Simulation summary

DFT-HSE06 gives tetragonal (P42/nmc) HfO2 with Y on 12.5% of the cation sites and compensating vacancies on 3.12% of the O sites, with the dopants clustered on neighbouring sites (Hf28Y4O62 supercell, zero stress) (remark: not checked against measurements; the tetragonal cell is distorted, and is tetragonal only on average) a calculated VBM–CBM gap (counting any defect levels) of 6.07 eV. r2SCAN+rVV10 gives the 180° domain wall on (010) in polar orthorhombic (Pca21) ZrO2 (with the tetragonal pattern reversed and the polar layers in register, which is locally Pbca, at -1% biaxial strain across the polar axis) (remark: not checked against measurements) a calculated VBM–CBM gap (of a single domain, on the supercell's k-mesh) of 4.40 eV, a calculated VBM–CBM gap (with the walls, on the supercell's k-mesh) of 4.36 eV, an upward shift of the valence band top from its single-domain position of -0.01 eV and a CBO relative to a single domain of -0.04 eV. r2SCAN+rVV10 predicts that Lu-doped rocksalt Al0.75Sc0.25N with 2.08% of the cation sites substituted (unstressed, disorder represented by a single Al35Sc12LuN48 quasirandom cell) (remark: the same calculation in HSE06 missed its lab check) has a calculated VBM–CBM gap (counting any defect levels) of 1.85 eV. DFT-r2SCAN predicts that Si-doped m-ZrO2 (P21/c), 12.5 cat% Si (unstressed, disorder represented by a single Zr28Si4O64 quasirandom cell) (remark: not checked against measurements; the monoclinic phase is strongly distorted; a more distorted form of the stress-free monoclinic phase is lower) has a calculated VBM–CBM gap (counting any defect levels) of 4.33 eV. DFT (LDA) predicts that layered hexagonal AlN (constrained planar) with 33.3% of the cations replaced by Sc in complete columns along the c axis (Al32Sc16N48 supercell, zero stress) (remark: the same calculation in HSE06 missed its lab check) has a calculated VBM–CBM gap (counting any defect levels) of 1.27 eV. DFT-PBEsol gives Ge-doped antipolar o-ZrO2 (Pbca) with Ge on 3.12% of cation sites and 3.12% of O sites vacant without charge compensation (unstressed, disorder represented by a single Zr31GeO62 quasirandom cell) (remark: not checked against measurements) a calculated VBM–CBM gap (counting any defect levels) of 1.21 eV. DFT-HSE06 predicts that wurtzite GaN with Zn on 6.25% of the cation sites and Mo on 2.08% of the cation sites (stress-free, one quasi-random Ga44Zn3MoN48 cell) (remark: this method missed its lab check) has a calculated VBM–CBM gap (counting any defect levels) of 2.05 eV. DFT-HSE06 gives ZrO2 in the polar orthorhombic Pca2_1 structure with Gd replacing 12.5% and Si replacing 6.25% of the cations, charge-balanced by vacancies on 3.12% of the O sites (unstressed, disorder represented by a single Zr26Gd4Si2O62 quasirandom cell) (remark: not checked against measurements; the polar phase is strongly distorted; 4f levels left out) a calculated VBM–CBM gap (counting any defect levels) of 5.42 eV.